Computed values

Calculations on GaAlAs2 (P-4m2) at a substitutional Si doping level of 1.4×10²¹/cm³ (12.5% of Ga positions) (non-SOC calculation, ordered alloy host at its undoped r2SCAN lattice constants, periodic neutral impurity array) with LAK on r²SCAN geometries (remark: not checked against measurements) yield a relative band velocity at EF (doped/undoped, with the dopant-array band-folding correction) of 1, a spectral weight retained by the unfolded band at EF of 87 %, a Si contribution to the band at the Fermi level of 11 % and a contribution of the replaced host atom to the band at the Fermi surface before doping of 6.1 %. With G0W0@ωB97X-D3(BJ)//ωB97X-D3(BJ), we obtain for gaseous TaCl4(O2CH) (name: tetrachloro(formato)tantalum) (remark: not checked against measurements) a BE of occupied level 19 (levels counted from the highest, degeneracies grouped) of 25.3 eV, a BE of occupied level 20 (levels counted from the highest, degeneracies grouped) of 31.8 eV and a BE of occupied level 21 (levels counted from the highest, degeneracies grouped) of 35.0 eV. With optB88-vdW on rev-vdW-DF2 geometries, we obtain for an ordered monolayer of the carboxylic acid C12H24O3 (R-COOH → RCOO* + ½ H2, R = 11-hydroxyundecyl) on bare Rh(111) (4.02 molecules per nm², 1 per cell) (remark: this kind of calculation missed its lab check; such changes were mostly too negative; noisy by about 0.05 eV) a work-function modification Δϕ due to the coating of -1.89 eV. Calculations on Fe migration by the interstitial mechanism in cubic Y2O3 in Ia-3 (path: the lowest for long-range travel, charge 0) with r2SCAN (remark: not checked against measurements) yield a migration energy of 0.91 eV. With rev-vdW-DF2, we obtain for a bilayer of H-MoSeTe (Se-Mo-Te from the bottom) in AbA BcB stacking (stacking notation starts at the bottom, capitals mark anions) (remark: not checked against measurements) a valence band edge Ev relative to the vacuum above the top surface of -4.489 eV and a CB edge position vs. top vacuum level of -3.656 eV. Calculations on an O atom (of a hydroxyl; neighbours Zn at 2.10 Å (which has 4 O), In at 2.24 Å (6 O), In at 2.30 Å (6 O); H at 0.984 Å; 0.98 Å from the defect) at interstitial H (charge +1; as a hydroxyl; nearest metals Zn at 2.4 Å, Zn at 2.4 Å, In at 2.5 Å, In at 2.6 Å and In at 2.7 Å) in amorphous InGaZnO_x (In/Ga/Zn molar ratio 2/1/3) (1 eV smearing, energy calibration from the experimental ZnO peak position) with r²SCAN with a full core hole (remark: not checked against measurements; a learned potential made the glass) yield a peak absorption cross section at the oxygen K edge (1st peak out of 2) of 1.15 Mb and an oxygen K-edge photoabsorption cross section at peak 2 of 2 of 1.13 Mb. With harmonic transition-state theory on optB88-vdW//rev-vdW-DF2, we obtain for N2H4* → 2 NH2* on CO-precovered Ir(111) (7.8 CO/nm²) (surface cell area 1.03 nm²) (remark: the same calculation in rev-vdW-DF2 missed its lab check on clean surfaces' barriers; the layer rearranges into a higher form than its reference, and a lower one may exist; the saddle is mainly another motion than the bond's breaking) a log₁₀ of the forward rate constant kf (s⁻¹) at 200 °C of 9.0, a log₁₀ of the forward rate constant kf (s⁻¹) at 300 °C of 9.9, a log₁₀ of the forward rate constant kf (s⁻¹) at 400 °C of 10.6 and a log10 of the reverse rate constant in s⁻¹ at 300 °C, per site at unit coverages of 2.2. Calculations on a surface F atom (bonded to Si, and to Hf of the adsorbate; level with the adsorbate-free surface's top heavy atom) beside intact adsorbed Hf(NEtMe)4 on α-cristobalite SiO2(101) with 4.9 F per nm² (coverage 0.61 per nm²) with r²SCAN+rVV10 yield a bond length d(F-Si) of 1.79 angstrom and a F(surface)-Hf(adsorbate) bond distance of 2.26 angstrom. Calculations on the decomposition of adsorbed SiH3N(C(CH3)(NCH(CH3)2))(CH(CH3)2) to adsorbed SiH2N(C(CH3)(NCH(CH3)2))(CH(CH3)2) and an adsorbed hydrogen atom on the Co/Si-terminated (110) surface of CoSi2 with harmonic transition-state theory on optB88-vdW//rev-vdW-DF2 (remark: the same calculation in rev-vdW-DF2 missed its lab check on barriers; a lower, chelated state may have been missed; it probably has a faster way to split) yield a log₁₀ of the forward rate constant kf (s⁻¹) at 200 °C of 9.2, a log₁₀ of the forward rate constant kf (s⁻¹) at 300 °C of 10.1 and a log₁₀ of the forward rate constant kf (s⁻¹) at 400 °C of 10.8. Calculations on an m-Hf0.5Zr0.5O2 (001) slab in vacuum (P21/c, 6 cation layers) (2×1 lateral cell, Hf and Zr alternating plane by plane, bare surfaces, 2 Nd on Hf sites and 1 O vacancy per 53 Å² cell, dopants in the second cation layer in from the face with the lower vacuum level before doping) with one-shot HSE06 on r²SCAN+rVV10 orbitals and geometries (remark: not checked against measurements; the doped film is only metastable; includes a move of the O vacancy to the surface; the k-mesh can miss a band edge; 4f levels left out) yield an ionisation energy at the face with the higher vacuum level before doping of 8.78 eV, an IE at the face with the lower vacuum level in the undoped film of 6.95 eV, an electron affinity at the face with the higher vacuum level before doping of 3.92 eV, an EA at the face with the lower vacuum level prior to doping of 2.09 eV and a calculated electronic band gap (counting any surface states) of 4.86 eV. Calculations on an O atom (bonded to 3 In; 2.72 Å from the defect) at an O vacancy with one H 4.3 Å away (charge -1; as H on metal; the missing O was bonded to 2 In and 1 Ga; the metals nearest to the vacant site are In at 1.8 Å, In at 2.0 Å, In at 2.2 Å, In at 2.3 Å and In at 3.8 Å) in amorphous In-Ga mixed oxide with a molar In-to-Ga ratio of 2:1 with r2SCAN (remark: such values missed their lab check; a learned potential made the glass; it may ionize in a larger cell; metals trap two of the electrons, and in HSE06 such forms are almost never as stable as charge +1) yield a ¹⁷O NMR quadrupolar coupling parameter C_Q of 5.95 MHz and an EFG asymmetry parameter η of 0.43. With r²SCAN with a full core hole, we obtain for an O atom (neighbours Zn at 2.00 Å (which has 4 O), In at 2.13 Å (5 O), In at 2.19 Å (6 O), In at 2.20 Å (5 O)) in amorphous In-Zn mixed oxide with a molar In-to-Zn ratio of 1:2 (pristine structure from quench run 4, 1 eV line broadening, absolute energy scale set by the measured peak of ZnO) (remark: not checked against measurements; a learned potential made the glass) a peak absorption cross section at the oxygen K edge (1st peak out of 3) of 1.17 Mb, an oxygen K-edge photoabsorption cross section at peak 2 of 3 of 0.68 Mb and a photoabsorption cross-section σ at the 3rd of 3 O K-edge peaks of 0.69 Mb. Calculations on TS1 for Si–O bond cleavage in Si(OSiH3)F2-OSiH3 (SiO2 cluster model) by aqueous OH⁻ (1 further explicit water, etchant at 1 mol/L, associative path; at this point: Si-O forms and H transfer) with ωB97M-V/SMD//B3LYP-D4 yield a Si-O Wiberg bond order (bond to the leaving group) of 0.77, a charge of the central Si in Knizia's intrinsic atomic orbital scheme of 2.05 e, an IAO partial charge of the leaving oxygen atom of -1.01 e and a Si-O Wiberg bond order (forming bond) of 0.09. With r²SCAN+rVV10 with HSE06 band edges, we obtain for Ru on Ge's site in cristobalite-like GeSe2 in I-42d (remark: a lower state may be missing) a no-phonon line energy for hole trapping by the defect in charge state -1 of 1.51 eV, a reorganization energy for hole capture by the q = -1 defect of 0.31 eV, a mean phonon energy ħω for hole capture at q = -1 of 17 meV, a Huang–Rhys factor S (lower bound, hole capture, q = -1) of 18.0, a classical barrier height Eb for nonradiative h⁺ capture at q = -1 of 1.14 eV and a photoluminescence linewidth at 300 K for recombination of a valence-band hole with the defect in charge state -1 of 0.31 eV. Calculations on Al(CH3)2 on Al-terminated Al3Ti(110) with 17.1 preadsorbed Al atoms per nm² (surface cell area 1.4 nm²) with optB88-vdW//rev-vdW-DF2 (remark: the same calculation in rev-vdW-DF2 missed its lab check on clean surfaces) yield a formation energy w.r.t. Al(s) + CH4(g) + H2(g) of 0.63 eV. With optB88-vdW//rev-vdW-DF2, we obtain for the reaction Si2H6* → SiH3SiH2* + H* on Si-terminated NiSi2(111) precovered with 5.2 CH2CHCH2 per nm² (1.15 nm² cell) (remark: the same calculation in rev-vdW-DF2 missed its lab check on clean surfaces' barriers; the surface itself rearranges; the layer rearranges into a lower form than its reference; the layer has a lower arrangement that the search missed; counts from the reactant's rearranged layer; the search may have missed a lower arrangement of the layer) an intrinsic activation energy of the surface step, from the adsorbed reactant of 1.68 eV. With LC-ωPBE-D3(BJ)/SMD//B3LYP-D4 with no outer waters, we obtain for the aqueous conversion of [Hf(C5HF6O2)(OH)3(H2O)] (distorted octahedral, singlet, ligand bound by 2 carbonyl O) to [Hf(C5HF6O2)(OH)3(H2O)2] (capped octahedral, singlet, ligand bound by 2 carbonyl O) (balanced by liquid water; ligand, in any protonation state: hexafluoroacetylacetonate) (remark: not checked against measurements) a ΔG°(25 °C) of 22.5 kJ/mol. With r2SCAN, we obtain for the 17 O atoms (those within 4 Å of the defect) at an O vacancy holding two H (charge 0; as two H on metals; the missing O was bonded to 2 In and 1 Zn; nearest metals Zn at 2.0 Å, In at 2.2 Å, In at 2.5 Å, Zn at 2.7 Å and In at 3.5 Å) in amorphous In-Zn oxide (In:Zn = 5:1) (remark: not checked against measurements; a learned potential made the glass; includes a lasting rearrangement of the glass) a mean O 1s ΔBE (initial state, same atoms, defective minus defect-free) of -0.01 eV. Calculations on S on Ge's site in diamond-cubic Ge in Fd-3m (charge +2, no free-carrier scattering, 1e20 defects/cm³) with HSE06 (partly with r²SCAN force constants) + T-matrix and Boltzmann transport (remark: the same calculation in r2SCAN missed its lab check on dopants that give free carriers; from a small supercell, whose images affect the defect strongly) yield an average rate of phonon scattering by defects at 0.5 THz of 0.023 ns⁻¹, an average rate of phonon scattering by defects at 1 THz of 0.37 ns⁻¹, an average rate of phonon scattering by defects at 1.5 THz of 2.0 ns⁻¹, an average rate of phonon scattering by defects at 2 THz of 15 ns⁻¹, an average rate of phonon scattering by defects at 3 THz of 36 ns⁻¹ and an average rate of phonon scattering by defects at 4 THz of 18 ns⁻¹. With r²SCAN+rVV10 on r²SCAN geometries, we obtain for the recoil ejection of H from the surface of Si(110):H (1 H per top Si) + 3.2 HF/nm² (primary knock-on atom H, 0.03 Å deeper than the outermost atom, 1 H–Si bond to the slab, directed along the normal toward vacuum, 1.25 nm² cell, 0 K) (remark: the same calculation in r2SCAN missed its lab check on differences between elements' cohesive energies) a frozen-geometry removal energy E_rem of neutral H of 3.87 eV. Calculations on the H–vacancy complex (H_{i}–V_{Ti}) in rutile titanium dioxide in P42/mnm, #136 (charge -3, Cs symmetry, atom: the defect's H, with 1 O as neighbours) with r2SCAN (remark: the perfect host has unstable modes in r2SCAN) yield a d(H···O) to the closest acceptor that O–H points towards of 2.21 angstrom, an O···O separation in the O–H···O contact with the nearest acceptor that the bond faces of 3.07 angstrom and an O–H···O bond angle for the closest acceptor that O–H points towards of 146 deg. Calculations on the vacancy–La complex (V_{O}–La_{Zr}) in zirconium silicate (ZrSiO4) in I41/amd, #141 (charge +2, spin 1/2, about C1 symmetry, nucleus: La with 7 O at 2.28 to 2.44 Å, part of the defect, 4.85 Å from the atom with the most spin) with DD-PBE0 on HSE06 geometries (remark: the defect's images may have set the spin's place) yield a ∫(ρ↑ − ρ↓) dV over the atom's Voronoi cell of 0.004 electrons. Calculations on an O atom (in C4CoO4; bonded to C; O-C 1.14 Å; one of 2 alike) of reacted Co2(CO)8 (split into 2 × C4CoO4 (on Cu)) on bare Cu(111) (coverage 1.14 per nm²) with r²SCAN on r²SCAN+rVV10 geometries (remark: other products may be lower; a charge-transfer final state, so the main line may lie higher) yield a q_Bader(O) with the core hole (hole charge included) of -0.70 e and a Bader electrons gained by the adsorbate upon core-hole creation (overestimates the charge transfer) of 0.89. With r²SCAN+rVV10, we obtain for the band of the symmetric Al-C stretch of CH3 bonded to Al (mixed with the rock of CH3 bonded to Al; one mode per cell) at the reacting site before the step O-H* + O-AlMe2* → (O)2AlMe* + CH4 (earlier: AlMe3 monomer binds at O-H and loses Me as CH4) on amorphous InGaZnO4 surface model (OH coverage = 6.9 nm⁻²) (cell area 1.2 nm²) (remark: one small patch, and a learned potential made the glass) a mean bond distance of the stretching bonds of 1.966 angstrom.